anti-CdI2-type Ti2O, +1.5% biaxial strain parallel to (0001); GFN1-xTB (tight binding); density of states within about 0.2 eV of the Fermi level 2.083 states/eV per atom; mean Fermi velocity 0.820 10⁵ m/s; energy relative to the unstrained cell 4.921 meV/atom; mean in-plane stress, positive in tension 3.677 GPa
cubic AgCs2SbBr6 (Fm-3m, No. 225), in the unit cell of Cs2AgSbCl6; GLLB-SC; computed smallest direct gap 2.337 eV
In2GaYN4 (Pm); DFT (PBEsol); mean electron effective mass 0.12 m_e
rhombohedral LuLaO3 (R-3c, No. 167), pressure: 12 GPa; MACE-MPA-0 (machine-learned potential); volume 14 Å³/atom
Ga5InTe5Se, 2D sheet; RPBE (remark: doubtful); electron affinity 3.8 eV
tetragonal Sn4PbS5 (I4/mmm, No. 139); PET-OMAD-S (machine-learned potential); formation energy -0.5 eV/atom
trigonal Ge3SSeTe (P3m1, No. 156); rSCAN; computed smallest direct gap 0.790 eV
monoclinic SbBr3 (C2/m, No. 12); PET-MAD-S 1.6+D3(BJ) (machine-learned potential) (remark: without LO-TO splitting); highest zone-center phonon frequency 196 cm-1
orthorhombic AlGa4P5 (Imm2, No. 44); HSE06@PBE; computed smallest direct gap 2.427 eV
cubic Li2S; HSE06@PBE; computed band gap 4.3 eV
ZrSi6C4Ge3 (R3m); DFT (PBE); volume 15 Å³/atom
CuAu-ordered GaInP2 (P-4m2, No. 115); DFT (PBEsol); shear modulus (Hill average) 40.45 GPa; Young's modulus (Hill average) 102.8 GPa; elastic constant C11 135.7 GPa; elastic constant C12 30.15 GPa; elastic constant C13 56.43 GPa
TiSSe, sheet, +2.4% uniaxial strain in its plane, at right angles to a shortest lattice vector, other dimensions held; LDA+SOC; work function 5.7 eV
monoclinic GaAlO3 (C2/m), -2% biaxial strain in the (001) plane; DFT (PBEsol); mean electron effective mass 0.32 m_e
Ba2AlTaO6 (P4/mmm); DFT (PBE) (remark: without LO-TO splitting); highest zone-center phonon frequency 675 cm-1
AgMnAs (P4/nmm); DFT (PBE); formation energy 0.1 eV/atom
cubic perovskite AlLaO3, under uniaxial strain of +2% in the [110] direction, other dimensions fixed; DFT (PBEsol) (remark: doubtful); hole mass (harmonic mean over directions) 0.893 m_e
tetragonal NbZrSr2O6 (P4/mmm, No. 123); MACE-MPA-0 (machine-learned potential) (remark: without LO-TO splitting); highest zone-center phonon frequency 653 cm-1
tetragonal Ti2PbBaO6 (P4/mmm, No. 123), +1% biaxial strain parallel to (110); MACE-MPA-0+D3(BJ) (machine-learned potential); volume 13 Å³/atom
cubic perovskite NbBaO3, -3% biaxial strain parallel to (001); DFT (PBEsol); density of states within about 0.2 eV of the Fermi level 0.230 states/eV per atom; energy relative to the unstrained cell 33.88 meV/atom; mean in-plane stress, positive in tension -14.17 GPa
monoclinic Ir2LiNaO4 (P2/m, No. 10), +2.4% biaxial strain parallel to (010); DFT (PBE); computed smallest direct gap 1.273 eV
hexagonal NbTi6Sc (P-6m2, No. 187); r²SCAN+rVV10; density of states within about 0.2 eV of the Fermi level 0.959 states/eV per atom
trigonal GaInSb2 (P3m1, No. 156), -2% biaxial strain parallel to (0001); DFT-LDA (remark: without LO-TO splitting); highest zone-center phonon frequency 217 cm-1
2H-SiC (P63mc), started as wurtzite; PBE+D3 (remark: doubtful: it includes the strain energy of another functional's geometry); formation energy -0.3 eV/atom; vs observed: SiC (phase not stated): formation enthalpy = -15 kcal/mol (298 K)